Simulation summary

Compound; Space group; Functional; Remark; Formation energy from the elements [eV per atom]
MnCoPd2Ni8; P-1; HSE06; doubtful: it includes the strain energy of another functional's geometry; -0.17
VNbO4; P2/c; HSE06; -; -2.79